DFT results

With HSE06 ΔSCF on r²SCAN+rVV10 geometries, we obtain for a C atom (in C6H16NSi; bonded to 3 H and C; one of 4 alike) of reacted SiH3(NiPr2) (split into C6H16NSi (on O) and H (on Si)) on dried amorphous SiO2, with strained, exposed Si and 1.4 free OH per nm² (coverage 0.69 per nm²) (remark: its lab check passed, but had no case like this; one small patch, and a learned potential made the glass; the surface is metastable, as it has a lower form; other products may be lower) a core-level C 1s binding energy (from the vacuum level of the adsorbate-free surface, calibrated to one measured line) of 290.07 eV.